First-principles data

TaCrGaC in P-3m1 by r²SCAN => imaginary part of the interband dielectric function at 0.5 eV 30, imaginary part of the interband dielectric function at 0.75 eV 48, imaginary part of the interband dielectric function at 1 eV 30, imaginary part of the interband dielectric function at 1.25 eV 37, imaginary part of the interband dielectric function at 1.5 eV 24, imaginary part of the interband dielectric function at 2 eV 20
Mg2ZnIn3 in Cm by r²SCAN => imaginary part of the interband dielectric function at 3 eV 6.4, imaginary part of the interband dielectric function at 5 eV 1.2
ScTaGa in P4/nmm by r²SCAN => imaginary part of the interband dielectric function at 0.5 eV 28, imaginary part of the interband dielectric function at 0.75 eV 30, imaginary part of the interband dielectric function at 1 eV 26, imaginary part of the interband dielectric function at 1.25 eV 31, imaginary part of the interband dielectric function at 1.5 eV 29, imaginary part of the interband dielectric function at 2 eV 22
La2GaSn in Amm2 by r²SCAN => imaginary part of the interband dielectric function at 0.5 eV 13, imaginary part of the interband dielectric function at 0.75 eV 12, imaginary part of the interband dielectric function at 1 eV 19, imaginary part of the interband dielectric function at 1.25 eV 19, imaginary part of the interband dielectric function at 1.5 eV 16, imaginary part of the interband dielectric function at 2 eV 18
Zr3Ru5B2 in P4/mbm by r²SCAN => imaginary part of the interband dielectric function at 3 eV 25, imaginary part of the interband dielectric function at 5 eV 15
Ga2AlSn in R-3m by r²SCAN => imaginary part of the interband dielectric function at 0.5 eV 112, imaginary part of the interband dielectric function at 0.75 eV 103, imaginary part of the interband dielectric function at 1 eV 83, imaginary part of the interband dielectric function at 1.25 eV 49, imaginary part of the interband dielectric function at 1.5 eV 43, imaginary part of the interband dielectric function at 2 eV 24
Pd3AuBi2Sb6 in R-3 by r²SCAN => imaginary part of the interband dielectric function at 3 eV 16, imaginary part of the interband dielectric function at 5 eV 5.5
La6Ga2N in C2/m by r²SCAN => imaginary part of the interband dielectric function at 0.5 eV 75, imaginary part of the interband dielectric function at 0.75 eV 44, imaginary part of the interband dielectric function at 1 eV 38, imaginary part of the interband dielectric function at 1.25 eV 30, imaginary part of the interband dielectric function at 1.5 eV 26, imaginary part of the interband dielectric function at 2 eV 18
SrAu11Sn in C2/m by r²SCAN => imaginary part of the interband dielectric function at 3 eV 8.5, imaginary part of the interband dielectric function at 5 eV 4.9
La3AcH8 in Pm-3m by r²SCAN => imaginary part of the interband dielectric function at 0.5 eV 0.31, imaginary part of the interband dielectric function at 0.75 eV 0.06, imaginary part of the interband dielectric function at 1 eV 0.05, imaginary part of the interband dielectric function at 1.25 eV 0.03, imaginary part of the interband dielectric function at 1.5 eV 0.35, imaginary part of the interband dielectric function at 2 eV 9.7
Pd6GaSn2 in P-62m by r²SCAN => imaginary part of the interband dielectric function at 3 eV 9.0, imaginary part of the interband dielectric function at 5 eV 7.0
ScPd6Zn5 in Cmmm by r²SCAN => imaginary part of the interband dielectric function at 3 eV 13, imaginary part of the interband dielectric function at 5 eV 6.9
Y4CuIn in P21/m by r²SCAN => imaginary part of the interband dielectric function at 3 eV 9.3, imaginary part of the interband dielectric function at 5 eV 6.6
HfRh5Zn4 in P4/mmm by r²SCAN => imaginary part of the interband dielectric function at 0.5 eV 53, imaginary part of the interband dielectric function at 0.75 eV 36, imaginary part of the interband dielectric function at 1 eV 23, imaginary part of the interband dielectric function at 1.25 eV 19, imaginary part of the interband dielectric function at 1.5 eV 19, imaginary part of the interband dielectric function at 2 eV 16
Mg14GaSi in P-6m2 by r²SCAN => imaginary part of the interband dielectric function at 3 eV 4.6, imaginary part of the interband dielectric function at 5 eV 0.83
Pd5Ag2Bi2 in C2/m by r²SCAN => imaginary part of the interband dielectric function at 3 eV 11, imaginary part of the interband dielectric function at 5 eV 6.3
Hf2VFe3 in R-3m by r²SCAN => imaginary part of the interband dielectric function at 3 eV 17, imaginary part of the interband dielectric function at 5 eV 8.5
Nb14MoRh in P4/mmm by r²SCAN => imaginary part of the interband dielectric function at 0.5 eV 81, imaginary part of the interband dielectric function at 0.75 eV 44, imaginary part of the interband dielectric function at 1 eV 32, imaginary part of the interband dielectric function at 1.25 eV 35, imaginary part of the interband dielectric function at 1.5 eV 31, imaginary part of the interband dielectric function at 2 eV 27
Hf4N5 in I4/m by r²SCAN => imaginary part of the interband dielectric function at 0.5 eV 24, imaginary part of the interband dielectric function at 0.75 eV 10, imaginary part of the interband dielectric function at 1 eV 5.1, imaginary part of the interband dielectric function at 1.25 eV 2.0, imaginary part of the interband dielectric function at 1.5 eV 1.8, imaginary part of the interband dielectric function at 2 eV 1.4
CaMg3Ni2 in P6/mmm by r²SCAN => imaginary part of the interband dielectric function at 0.5 eV 61, imaginary part of the interband dielectric function at 0.75 eV 34, imaginary part of the interband dielectric function at 1 eV 19, imaginary part of the interband dielectric function at 1.25 eV 16, imaginary part of the interband dielectric function at 1.5 eV 15, imaginary part of the interband dielectric function at 2 eV 15
Sr2Ir4SnAs3 in P-4m2 by r²SCAN => imaginary part of the interband dielectric function at 0.5 eV 48, imaginary part of the interband dielectric function at 0.75 eV 42, imaginary part of the interband dielectric function at 1 eV 33, imaginary part of the interband dielectric function at 1.25 eV 27, imaginary part of the interband dielectric function at 1.5 eV 23, imaginary part of the interband dielectric function at 2 eV 12
Ti3NbPt12 in P4/mmm by r²SCAN => imaginary part of the interband dielectric function at 0.5 eV 14, imaginary part of the interband dielectric function at 0.75 eV 29, imaginary part of the interband dielectric function at 1 eV 39, imaginary part of the interband dielectric function at 1.25 eV 33, imaginary part of the interband dielectric function at 1.5 eV 29, imaginary part of the interband dielectric function at 2 eV 44
LaNiRhSnAs in P4/nmm by r²SCAN => imaginary part of the interband dielectric function at 0.5 eV 48, imaginary part of the interband dielectric function at 0.75 eV 26, imaginary part of the interband dielectric function at 1 eV 18, imaginary part of the interband dielectric function at 1.25 eV 15, imaginary part of the interband dielectric function at 1.5 eV 14, imaginary part of the interband dielectric function at 2 eV 12
Yb4Rh7As6 in Im-3m by r²SCAN => imaginary part of the interband dielectric function at 0.5 eV 67, imaginary part of the interband dielectric function at 0.75 eV 37, imaginary part of the interband dielectric function at 1 eV 32, imaginary part of the interband dielectric function at 1.25 eV 30, imaginary part of the interband dielectric function at 1.5 eV 25, imaginary part of the interband dielectric function at 2 eV 17